DFT results

Compound; Symmetry; Case; Method; Remark; Result
HfC; No. 225; point defect Pd_C; r²SCAN; -; "Bader charge of Pd -1.26 e; magnetic moment of Pd 0 μB; relaxation volume 14.9 Å³; shortest Pd-Hf distance 2.53 Å"
clean Pd(111); -; "surface Pd atom (bonded to 9 Pd, and to C of the adsorbate; 0.1 Å above the adsorbate-free surface's top heavy atom) beside reacted MgCp2 (split into C5H5Mg (on Pd) and C5H5 (on Pd)), at a coverage of 0.95/nm²"; r²SCAN on r²SCAN+rVV10 geometries; other products may be lower; "Bader charge of Pd (ground state) 0.07 e; Bader charge of Pd (with the core hole, counting its charge) 0.24 e"
Ti2AlN; No. 194; diffusion of interstitial Pd; r²SCAN; -; "Bader charge of Pd (in the lowest state) -3.09 e; magnetic moment of Pd (in the lowest state) 0 μB; relaxation volume (in the lowest state) 14.7 Å³; shortest Pd-Al distance (in the lowest state) 2.24 Å; shortest Pd-Ti distance (in the lowest state) 2.82 Å"
WN; No. 221; diffusion of interstitial Pd; r²SCAN; -; "Bader charge of Pd (at the transition state) -0.63 e; magnetic moment of Pd (at the transition state) 0 μB; relaxation volume (at the transition state) 18.3 Å³; shortest Pd-W distance (at the transition state) 2.37 Å; shortest Pd-N distance (at the transition state) 2.91 Å"
TaSi2; No. 180; Pd diffusing by the vacancy mechanism, substitutional on the Ta site, paired with V_Ta; r²SCAN; -; "Bader charge of Pd (in the lowest state) -0.58 e; magnetic moment of Pd (in the lowest state) 0 μB; relaxation volume (in the lowest state) -5.4 Å³; shortest Pd-Si distance (in the lowest state) 2.55 Å; shortest Pd-Ta distance (in the lowest state) 3.22 Å"
NiSi2; No. 225; added Pd atom, in a Ni site, the original Ni pushed off it; r²SCAN; -; "Bader charge of Pd -1.30 e; magnetic moment of Pd 0 μB; relaxation volume 15.3 Å³; shortest Pd-Si distance 2.43 Å; shortest Pd-Ni distance 2.73 Å"